DFT results

| Crystal | Functional | Formation energy relative to the atom in crystalline Si [eV] | Energy change in the hop [eV] |
|---|---|---|---|
| Si hopping along Si²⁺-O-Si⁴⁺ at a Si(001)/SiO2 interface, model A (across 19: Si-O-Si 144°) | r²SCAN (CP2K, on a learned potential's structure) | 4.03 | 0.0605 |